Computed values

Within LAK on r²SCAN geometries, an O atom (neighbours Zn at 1.91 Å (which has 5 O), Zn at 1.94 Å (4 O), In at 2.15 Å (4 O); 2.87 Å from the defect) at an O vacancy (charge +1; the missing O was bonded to 3 In; nearest metals In at 1.5 Å, In at 1.9 Å, In at 3.4 Å, Zn at 3.5 Å and In at 3.5 Å) in amorphous ternary oxide containing indium and zinc in a mole ratio of 2 to 1 (remark: not checked against measurements; a learned potential made the glass; it may ionize in a larger cell; this form is never the stable one in HSE06) is found to have an isotropic ¹⁷O hyperfine coupling of -45.2 MHz, a principal ¹⁷O hyperfine value (smallest in size) of -35.0 MHz, a principal ¹⁷O hyperfine value (middle in size) of -35.1 MHz and a principal ¹⁷O hyperfine value (largest in size) of -65.6 MHz. An O atom (bonded to 2 Ga and 1 Zn at 1.82 to 1.98 Å) in In-Ga-Zn oxide (amorphous, 1:3:2 metal atomic ratio) (quenched structure 4, no defects) was studied in HSE06 on r²SCAN geometries (remark: such values missed their lab check; a learned potential made the glass), where its quadrupole coupling C_Q of ¹⁷O equals 4.86 MHz. H* on Ir(111) with 16.5 pre-adsorbed Si* per nm² (surface cell area 1.03 nm²) was studied in r²SCAN+rVV10//rev-vdW-DF2 (remark: the same calculation in rev-vdW-DF2 missed its lab check on clean surfaces; the layer has a lower arrangement that the search missed; the layer is metastable), where its formation energy (against H2(g)) equals -0.70 eV and its change in adsorption energy from the clean surface (positive if weaker) equals -0.08 eV. Within HSE06, an O dopant on a P site in zincblende GaP [F-43m, No. 216] (spin magnetic moments of 1 and 0 μB in charge states 0 and -1, respectively) (remark: such values missed their lab check) is found to have a relaxation energy (charge 0, from the geometry of charge -1) of 1.03 eV and a relaxation energy (charge -1, from the geometry of charge 0) of 0.46 eV. Within transition-state theory on RPBE with r²SCAN+rVV10's prefactor, a single Cu adatom on Cu(100) under 3% of biaxial compression (remark: not checked against measurements) is found to have a rate per path of hopping in the easiest direction (25 °C) of 110000 s⁻¹, a rate per path of hopping in the easiest direction (100 °C) of 3.5e+06 s⁻¹, a rate per path of hopping in the easiest direction (250 °C) of 1.8e+08 s⁻¹ and a rate per path of hopping in the easiest direction (400 °C) of 1.6e+09 s⁻¹. solid Sn(C7H15N2O)2 (C7H15N2O has SMILES CN(C)C([O-])=NC(C)(C)C) (molecular solid, space group: P-1, formula units per primitive cell: 2) was studied in rev-vdW-DF2 (remark: this method missed its lab check on differences between like compounds; melting and decomposition are ignored; this method overstates metal-organics' vapor pressures, on average over tenfold; this functional's sublimation energies depend on the pseudopotentials), where its log10 of the vapor pressure in Pa (25 °C) equals -3.3, its log10 of the vapor pressure in Pa (75 °C) equals -0.3, its log10 of the vapor pressure in Pa (125 °C) equals 2.0, its log10 of the vapor pressure in Pa (175 °C) equals 3.7 and its sublimation temperature at a vapor pressure of 1 Torr equals 402 K. an isolated neutral Se–Pd atom pair (lowest-lying state found, taken as positive with the positive pole at Pd) was studied in scalar-relativistic r²SCAN, where its dipole moment (0.3 Å apart) equals -1.96 D, its dipole moment (0.4 Å apart) equals -0.88 D, its dipole moment (0.45 Å apart) equals -1.78 D, its dipole moment (0.5 Å apart) equals -1.07 D, its dipole moment (0.6 Å apart) equals -1.43 D and its dipole moment (0.7 Å apart) equals -1.75 D. Within HSE06 ΔSCF on r²SCAN+rVV10 geometries, an F atom (in HF, which has no bond to the surface; bonded to H; accepting 2 H bonds from O, donating an H bond to O) of reacted F2 (split into F (on O) and HF (with H from the slab, with no bond to the surface)) on hydroxylated α-Al2O3(0001), with 15.3 bridging OH per nm² (coverage 0.73 per nm²) (remark: its lab check passed, but had no case like this; other products may be lower) is found to have a core-level F 1s binding energy (from the vacuum level of the adsorbate-free surface, calibrated to one measured line) of 689.66 eV. Within r²SCAN with semicore states, an O atom (bonded to 3 Ga at 1.84 to 2.00 Å) in amorphous ternary oxide containing indium and gallium in a mole ratio of 1 to 5 (quenched structure 2, no defects) (remark: such values missed their lab check; a learned potential made the glass; the sign means little, as η is near 1) is found to have a quadrupole coupling C_Q of ¹⁷O of 3.71 MHz. a Ge vacancy near the interface of SiO2 on Si0.75Ge0.25(001) strained to Si (0.5 Å into the Si0.75Ge0.25 from interface 1, at a site bonded to 1 Ge + 3 Si, Fermi level at the VBM of Si0.75Ge0.25, against Ge) was studied in HSE06 (remark: one site in one model; includes a wider rearrangement of the stack; not checked against measurements), where its formation energy (charge 0) equals 0.48 eV. Within LDA, wurtzite GaN with Li on 8.33% of the cation sites and Ta on 8.33% of the cation sites (stress-free, one quasi-random Ga40Li4Ta4N48 cell) (remark: not checked against measurements) is found to have a static permittivity perpendicular to c (at fixed strain) of 11.08 and a static permittivity along c (at fixed strain) of 15.38. Within r²SCAN+rVV10, Zn-doped, O-deficient tetragonal ZrO2 (P42/nmc) with Zn on 3.12% of cation sites and compensating vacancies on 1.56% of O sites (in-plane lattice fixed to the polar phase's (111) plane at 0% biaxial strain, most stable orientation of this phase, one Zr31ZnO63 special quasirandom structure) (remark: not checked against measurements) is found to have a mean optical permittivity of 5.05. The etch step (*O)3Si(OH) + HF(g) + H2O(g) → (*O)3SiF + H2O(g) + H2O(g) (HF replacing OH, with H2O as the proton's relay) on a-SiO2 with 4.1 OH/nm² (reactant-state bonds at one Si centre: r(Si–O) = 1.59/1.61/1.64/1.65 Å, cell area = 1.45 nm²) was studied in transition-state theory on rev-vdW-DF2//r²SCAN+rVV10 (remark: r2SCAN+rVV10 missed its lab check on barriers; one patch of a glass that a learned potential made; one site of one small amorphous model; the surface is metastable, as it has a lower form), where its log10 of the rate constant of crossing the barrier in s⁻¹ (from the adsorbed state, 25 °C) equals -8.2, its log10 of the rate constant of crossing the barrier in s⁻¹ (from the adsorbed state, 250 °C) equals 0.3 and its log10 of the rate constant of crossing the barrier in s⁻¹ (from the adsorbed state, 600 °C) equals 4.8. Within ωB97M-V//ωB97X-D3(BJ), electron-impact dissociative attachment of ZrCl(NH2)2 gas forming Zr(NH2)2 and Cl⁻ (remark: not checked against measurements; a ground state's spin is unsure; spin-contaminated) is found to have a thermochemical threshold energy at 0 K of 1.89 eV. Within HSE06 (partly with r²SCAN force constants) + T-matrix and Boltzmann transport, a Co dopant on an Al site in zincblende AlP [F-43m, No. 216] (defect density 1e20 cm-3, -1 charge state, 3 unpaired spins, electron-phonon scattering not included) (remark: the same calculation in r2SCAN missed its lab check on dopants that give free carriers; the defect's scattering is probably a little low; leaves out scattering by the defect's spin or reorientation) is found to have a lattice thermal conductivity at 300 K (free paths limited by boundaries to 20 nm) of 11.6 W/(m K), a lattice thermal conductivity at 300 K (free paths limited by boundaries to 100 nm) of 24.6 W/(m K) and a lattice thermal conductivity at 300 K (free paths limited by boundaries to 1000 nm) of 44.1 W/(m K). Within ωB97M-V/C-PCM//B3LYP-D4, Si-O bond breaking (Sn silicate cluster: Si(OH)3-OSn(OH)3, etchant: H3PO4, solvent: water) (3 additional explicit water molecules, 1 M etchant, associative mechanism) (remark: this method missed its lab check; the metal has fewer neighbors than in many solids, so may react far more easily than its film; the metal may hold too few waters; forms with a further bridge, which can be much lower, were left out) is found to have a Gibbs energy barrier at 25 °C (largest rise from the reactants or any minimum reached first) of 52.0 kJ/mol and a log10 of the Eyring rate per bond in s⁻¹ (25 °C, 1 mol/L of etchant) of 3.7.